Computed values

K4Au2PBi (space group Amm2, orthorhombic), +2% [100] uniaxial strain | HSE06 | longest K–neighbour distance in the first coordination sphere: 4.195 angstrom | strain averaged over the two transverse directions: -0.528 %
CsKTi2O12I2 (space group C2, monoclinic), under biaxial strain of +2.4% in the (001) plane | HSE06 | longest K–neighbour distance in the first coordination sphere: 3.018 angstrom | strain perpendicular to the (001) plane: -2.608 %
K2Ti4O9 (space group C2/m), +2.4% uniaxial strain along [010] | HSE06 | longest K–neighbour distance in the first coordination sphere: 3.562 angstrom | strain averaged over the two transverse directions: -0.746 %
Rb3KCu2Sb2 (space group Pm), -1.2% uniaxial strain along [100] | r²SCAN | longest K–neighbour distance in the first coordination sphere: 4.583 angstrom | strain averaged over the two transverse directions: 0.505 %